DFT results

ordered Sc0.25Al0.75N [Pm-3m]; LDA; energy of mixing from ScN and AlN in the Fm-3m structure 157.4 meV/atom
ordered Sc0.5Al0.5N [P4/mmm]; PBEsol (remark: doubtful); energy of mixing from ScN and AlN in the Fm-3m structure 176.4 meV/atom
ordered Sc0.75Al0.25N [Pm-3m]; r²SCAN (remark: doubtful: it includes the strain energy of another functional's geometry); energy of mixing from ScN and AlN in the Fm-3m structure 135.3 meV/atom